According to HSE06+SOC, CaZnPb (P63mc) has a thermoelectric power of the undoped crystal at 300 K with density-of-states scattering of 2 μV K⁻¹, a thermoelectric power of the undoped crystal at 600 K with density-of-states scattering of 5 μV K⁻¹ and a thermoelectric power of the undoped crystal at 900 K with density-of-states scattering of 9 μV K⁻¹.
At the r2SCAN level, hexagonal SnHgCa (P63mc) shows an a-axis resistivity at 300 K of 56 μΩ cm and a ρc(300 K) of 120 μΩ cm.